DFT results

BiNiCrO5 (P-1)
functional: r2SCAN+U shifted to the HSE06 gap
refractive index for 589 nm light polarised at an angle of 19° to the b-axis: 2.44
589 nm index of refraction with vibration direction approximately normal to (100): 2.48
refractive index n for 589 nm light polarised at 5° to the c axis: 2.83

NaCuThTe3 (Cmcm)
functional: r2SCAN+rVV10 shifted to the HSE06 gap
refractive index at 589 nm for light polarized along a: 3.45
refractive index at 589 nm for light polarized along b: 3.34
n (E ∥ c, λ = 589 nm): 3.52

Na2SrPbCl6 (R3)
functional: r2SCAN shifted to the HSE06 gap + SOC
ordinary refractive index at 589 nm: 1.81
n (E ∥ c, λ = 589 nm): 1.79

Li3HoEr2Se6 (C2/m)
functional: r2SCAN shifted to the HSE06 gap
refractive index at 589 nm normal to the ab plane: 2.52
refractive index at 589 nm for light polarized along b: 2.67
refractive index at 589 nm for light polarized along a: 2.67

PaAmO4 (P4/mmm)
functional: r2SCAN shifted to the HSE06 gap
ordinary refractive index at 589 nm: 2.44
n (E ∥ c, λ = 589 nm): 2.46

BaCaTaN3 (Cmcm)
functional: r2SCAN shifted to the HSE06 gap
refractive index at 589 nm for light polarized along a: 2.59
refractive index at 589 nm for light polarized along b: 2.64
n (E ∥ c, λ = 589 nm): 2.74

ordered Li2Se0.8S0.2 (R-3m)
functional: r2SCAN shifted to the HSE06 gap
ordinary refractive index at 589 nm: 2.07
n (E ∥ c, λ = 589 nm): 2.08

RbTlRe2O8 (P-3m1)
functional: r2SCAN+rVV10 shifted to the HSE06 gap
ordinary refractive index at 589 nm: 1.83
n (E ∥ c, λ = 589 nm): 1.82

C13H14O5 (P2_1)
functional: r2SCAN+rVV10 shifted to the HSE06 gap
refractive index at 589 nm for light polarized along b: 1.67
refractive index n for 589 nm light polarised at 35° to the c axis: 1.67
refractive index at 589 nm in a direction 41° from the a axis: 1.72

K2Hg(BrO3)2(NO3)2 (Pnnm)
functional: r2SCAN shifted to the HSE06 gap
refractive index at 589 nm for light polarized along a: 1.79
refractive index at 589 nm for light polarized along b: 1.66
n (E ∥ c, λ = 589 nm): 1.84

LiPuO2(PO4) (P-1)
functional: r2SCAN shifted to the HSE06 gap
refractive index for 589 nm light polarised at an angle of 23° to the b-axis: 1.85
refractive index n for 589 nm light polarised at 46° to the c axis: 1.88
refractive index at 589 nm for light polarized in a second direction, also 46° from c: 1.92

U(PO4)F2 (Pmmn)
functional: r2SCAN+rVV10 shifted to the HSE06 gap
refractive index at 589 nm for light polarized along a: 1.64
refractive index at 589 nm for light polarized along b: 1.64
n (E ∥ c, λ = 589 nm): 1.63

KTiF4 (Pnma)
functional: r2SCAN+U shifted to the HSE06 gap
refractive index at 589 nm for light polarized along a: 1.51
refractive index at 589 nm for light polarized along b: 1.46
n (E ∥ c, λ = 589 nm): 1.46

Li2ScPuSe4 (P2/m)
functional: r2SCAN shifted to the HSE06 gap
589 nm index of refraction with vibration direction approximately normal to (100): 2.63
refractive index n for 589 nm light polarised at 7° to the c axis: 2.98
refractive index at 589 nm for light polarized along b: 3.10

Ag2HgGeSe2S2 (C2)
functional: r2SCAN+rVV10 shifted to the HSE06 gap
refractive index at 589 nm approximately along c*: 3.05
refractive index at 589 nm for light polarized along b: 3.09
refractive index at 589 nm in a direction 4° from the a axis: 3.20

KLaCdO3 (P2_1/m)
functional: r2SCAN shifted to the HSE06 gap
refractive index n for 589 nm light polarised at 36° to the c axis: 2.00
refractive index at 589 nm in a direction 37° from the a axis: 2.03
refractive index at 589 nm for light polarized along b: 2.07

LiCaBi (P-62m)
functional: r2SCAN shifted to the HSE06 gap + SOC
ordinary refractive index at 589 nm: 4.58
n (E ∥ c, λ = 589 nm): 4.30

MgMnSnO4 (Imma)
functional: r2SCAN+U shifted to the HSE06 gap
refractive index at 589 nm for light polarized along a: 1.88
refractive index at 589 nm for light polarized along b: 1.91
n (E ∥ c, λ = 589 nm): 1.92

LaVO4 (P4/nbm)
functional: r2SCAN shifted to the HSE06 gap
ordinary refractive index at 589 nm: 2.17
n (E ∥ c, λ = 589 nm): 2.29

Sr2Co(PO4)2 (P2_1/c)
functional: r2SCAN+U shifted to the HSE06 gap
refractive index at 589 nm for light polarized along b: 1.67
refractive index at 589 nm in a direction 39° from the a axis: 1.67
refractive index n for 589 nm light polarised at 46° to the c axis: 1.68

RaIn2Po4 (I422)
functional: r2SCAN shifted to the HSE06 gap + SOC
ordinary refractive index at 589 nm: 2.99
n (E ∥ c, λ = 589 nm): 3.34

C6H8O4 (P-1)
functional: r2SCAN+rVV10 shifted to the HSE06 gap
refractive index at 589 nm in a direction 37° from the a axis: 1.47
refractive index n for 589 nm light polarised at 25° to the c axis: 1.68
refractive index for 589 nm light polarised at an angle of 34° to the b-axis: 1.85

dilithium tartrate (C2)
functional: r2SCAN+rVV10 shifted to the HSE06 gap
refractive index at 589 nm for light polarized along a: 1.49
refractive index at 589 nm normal to the ab plane: 1.60
refractive index at 589 nm for light polarized along b: 1.69

Sr3MnFeO7 (I4mm)
functional: r2SCAN+U shifted to the HSE06 gap
ordinary refractive index at 589 nm: 1.91
n (E ∥ c, λ = 589 nm): 2.92

TlPbBiCl6 (P-31c)
functional: r2SCAN+rVV10 shifted to the HSE06 gap
ordinary refractive index at 589 nm: 2.08
n (E ∥ c, λ = 589 nm): 2.05

RuTeSe (P2_1/c)
functional: r2SCAN shifted to the HSE06 gap
refractive index at 589 nm in a direction 46° from the a axis: 4.57
refractive index at 589 nm for light polarized along b: 5.12
refractive index n for 589 nm light polarised at 31° to the c axis: 5.46

NaOH·4H2O (C2)
functional: r2SCAN+rVV10 shifted to the HSE06 gap
refractive index n for 589 nm light polarised at 21° to the c axis: 1.42
refractive index at 589 nm in a direction 47° from the a axis: 1.43
refractive index at 589 nm for light polarized along b: 1.44

Cs2KInBi2 (Ibam)
functional: r2SCAN shifted to the HSE06 gap + SOC
refractive index at 589 nm for light polarized along a: 2.81
refractive index at 589 nm for light polarized along b: 2.99
n (E ∥ c, λ = 589 nm): 3.13

C6H16CdN2O11 (C2/c)
functional: r2SCAN+rVV10 shifted to the HSE06 gap
refractive index n for 589 nm light polarised at 33° to the c axis: 1.58
refractive index at 589 nm in a direction 28° from the a axis: 1.63
refractive index at 589 nm for light polarized along b: 1.63

KPa(AsO4)2 (P-3m1)
functional: r2SCAN shifted to the HSE06 gap
ordinary refractive index at 589 nm: 1.71
n (E ∥ c, λ = 589 nm): 1.79

C13H13FO4S (P-1)
functional: r2SCAN+rVV10 shifted to the HSE06 gap
refractive index for 589 nm light polarised at an angle of 51° to the b-axis: 1.58
refractive index n for 589 nm light polarised at 29° to the c axis: 1.79
refractive index at 589 nm in a direction 27° from the a axis: 1.87

InSe2 (C2/m)
functional: r2SCAN+rVV10 shifted to the HSE06 gap
refractive index at 589 nm for light polarized along b: 3.50
589 nm index of refraction with vibration direction approximately normal to (100): 3.53
refractive index n for 589 nm light polarised at 4° to the c axis: 3.91